{"compound": "arsenic vacancy near the interface of (110)-oriented In0.5Ga0.5As with Al2O3", "system": "0.6 Å into the In0.5Ga0.5As from interface 1, the upper (110) face of In0.5Ga0.5As against Al2O3, at a site bonded to 1 Al + 2 Ga + 1 In", "method": "r2SCAN", "remark": "one site in one model; includes a wider rearrangement of the stack; not converged with the cell's size; the same calculation in HSE06 missed its lab check", "U_eff (q = 0) [eV]": -0.21}
{"compound": "C", "space_group": "Fd-3m, cubic", "system": "substitutional B impurity paired with a substitutional Sn impurity, ground-state configuration in each charge state", "method": "HSE06", "remark": "the pair may not be bound", "defect level E(0/-1) − Ev, hydrostatic strain with ΔV/V₀ = -1.5% [eV]": 2.500, "defect level E(0/-1) − Ev, hydrostatic strain with ΔV/V₀ = +1.5% [eV]": 2.432, "ε(0/-1) − E_VBM at -2% (001) biaxial strain, lowest-energy orientation [eV]": 2.424, "ε(0/-1) − E_VBM at +2% (001) biaxial strain, lowest-energy orientation [eV]": 2.154, "(0/-1) charge transition level above the VBM at -1% strain under uniaxial stress along [110], most favorable defect orientation [eV]": 2.480, "(0/-1) charge transition level above the VBM at +1% strain under uniaxial stress along [110], most favorable defect orientation [eV]": 2.425}
{"compound": "thermal ALD of RuAl on Al-terminated RuAl(100) from RuCp2, then Al(CH3)2Cl, then H2", "system": "doses: 10 Pa for 2 s then 100 Pa for 10 s then 100 Pa for 10 s, with 5 s purges", "method": "a mean-field microkinetic model on optB88-vdW//rev-vdW-DF2 (worse than guessing on published processes)", "remark": "this model missed its lab check; the model has no sink for the precursor's carbon, so any that stays limits growth; no growth of RuAl, with solid C favoured; that may be false, as this functional puts deposition too far uphill; not yet steady", "net number of Al atoms deposited per unit area per cycle at 300 °C [atoms/nm²]": 0.00, "net number of Ru atoms deposited per unit area per cycle at 300 °C [atoms/nm²]": 0.00}
{"compound": "4H-SiC", "space_group": "P63mc, hexagonal", "system": "vanadium-on-Si substitution paired with a vacancy on the Si sublattice, at the h site of Si and the k site of Si, spin moment 1 μB in charge state 0 and 2 μB in charge state -1", "method": "DD-r2SCAN + one-dimensional multiphonon theory with HSE06 coupling", "remark": "the same atoms are lower as another defect; the spin is unsure; may be a broken-symmetry spin state; other routes probably dominate; such values missed their lab check badly, and real capture can be far faster", "direct nonradiative multiphonon hole capture cross section at T = 300 K, initial charge state -1 [cm²]": 6e-23}
{"compound": "Te-substituted diamond (Fd-3m, Te/(Te+C) = 3.12%, Te content 5.5×10²¹ cm⁻³)", "system": "neutral dopants in a periodic supercell, lattice constants fixed at the undoped r2SCAN values, 3m site symmetry, without SOC", "method": "LAK on r2SCAN geometries", "remark": "not checked against measurements; another form is close in energy, and other methods may prefer it; its carriers are neither clearly free nor bound", "valence band edge shift due to doping (lowest split component) [eV]": 0.148, "spectral weight of the lowest VBM-derived level [%]": 55, "ΔE on doping of the 2nd-lowest split VBM level [eV]": 0.234, "Bloch spectral weight of the second level of the split VBM in order of increasing energy [%]": 28}
{"compound": "the aqueous cleavage of the Si-N bond of Si(NH2)2(OH)-NH2 (a cluster model of silicon nitride) by HF with H3O⁺", "system": "3 further explicit waters, etchant at 1 mol/L, its parts already together, an alternative to the lowest path found, associative path", "method": "ωB97M-V/C-PCM//B3LYP-D4", "remark": "this method missed its lab check; ωB97M-V's Si-N barriers are far below those from measured etch rates", "activation free energy at 25 °C (largest rise from the reactants or any earlier minimum) [kJ mol⁻¹]": 42.2}
{"compound": "product complex of the gas-phase protolysis Ir(MeCp)(chd) + HBr → Ir(chd)Br + MeCpH", "system": "singlet; MeCpH: 1-methylcyclopentadiene, chd: 1,3-cyclohexadiene", "method": "ωB97X-D3(BJ)", "ΔS with respect to the free reactants at 298 K and 1 bar [J/(mol K)]": -163.9, "Hirshfeld partial charge summed over the first reactant's atoms [e]": 0.22}
{"compound": "O vacancy near the interface of HfO2/SiO2 on Si(001) (model 2)", "system": "1.0 Å deep in a-SiO2 from interface 1 (top (001) surface of Si)", "method": "TASK", "remark": "one site in one model; shallow levels aren't counted", "stable charge q for EV ≤ EF ≤ EC of Si [e]": 0.00}
{"compound": "bare monoclinic-phase HfO2 (001) substrate", "system": "surface O atom (bonded to 2 Hf, and to C of the adsorbate; level with the adsorbate-free surface's top heavy atom) beside intact adsorbed hexafluorobutadiene, surface coverage 0.95 nm⁻²", "method": "r2SCAN ΔSCF on r2SCAN+rVV10 geometries", "remark": "its lab check passed, but had no case like this; the surface is metastable, as it has a lower form; at best metastable, as a reacted form is lower; a bond of the surface opens", "binding energy Eb of the oxygen 1s level with respect to the vacuum level of the surface without adsorbates (calibrated to one measured line) [eV]": 538.27, "O 1s binding energy shift relative to the substrate peak [eV]": 2.22, "O 1s CLS in the initial-state approximation, relative to the substrate peak [eV]": 1.22, "final-state term of ΔEB(O 1s) relative to the substrate peak [eV]": 1.00}
{"compound": "amorphous Ga2O3", "system": "O atom (bonded to 3 Ga; 2.66 Å from the defect) at interstitial H (charge -1; as a hydroxyl; nearest metals Ga at 2.4 Å, Ga at 2.5 Å, Ga at 2.6 Å, Ga at 2.6 Å and Ga at 2.9 Å)", "method": "LAK on r2SCAN geometries", "remark": "such values missed their lab check; a learned potential made the glass; metals trap two of the electrons; includes a lasting rearrangement of the glass", "¹⁷O C_Q [MHz]": 5.73}
{"compound": "the reaction Al(CH3)2BrCl* + ZrBr3* → Zr(CH3)Br3* + Al(CH3)BrCl* on Al-terminated D023-ZrAl3(110)", "method": "r2SCAN+rVV10//rev-vdW-DF2", "remark": "the same calculation in rev-vdW-DF2 missed its lab check; further bonds break past the saddle", "transition-state energy relative to the separately adsorbed reactants [eV]": 1.33}
{"compound": "gaseous Co(CO)2(NO)(CNMe)", "system": "name: dicarbonyl(methyl isocyanide)(nitrosyl)cobalt", "method": "G0W0@ωB97X-D3(BJ)//ωB97X-D3(BJ)", "remark": "not checked against measurements; spin-contaminated", "binding energy of occupied level 7 counted down from the HOMO, degenerate levels counted once [eV]": 13.2, "binding energy of occupied level 8 counted down from the HOMO, degenerate levels counted once [eV]": 13.7, "binding energy of occupied level 9 counted down from the HOMO, degenerate levels counted once [eV]": 14.1, "binding energy of occupied level 10 counted down from the HOMO, degenerate levels counted once [eV]": 14.2, "binding energy of occupied level 11 counted down from the HOMO, degenerate levels counted once [eV]": 14.4, "binding energy of occupied level 12 counted down from the HOMO, degenerate levels counted once [eV]": 14.4}